wurtzite BP (P6₃mc), (10-10) facet, 8.3 Å film by PET-OMAD-S (machine-learned potential) => surface energy 1.7 J/m²
Fe (Fm-3m), (001) facet, 8.5 Å film by r²SCAN+rVV10 (remark: doubtful: it includes the strain energy of another functional's geometry) => surface energy 4.1 J/m²; vs lab value: Fe (Im-3m): mean surface energy = 2.17 J/m²
fluorite-type TiH₂, (110) facet, 7.7 Å film by r²SCAN => surface energy 1.7 J/m²
C1 W1 (P6₃/mmc), (10-10) facet, 7.6 Å film by MACE-MPA-0 (machine-learned potential) => surface energy 3.2 J/m²; vs lab value: C1 W1 (P-6m2): mean surface energy = 2.8 J/m²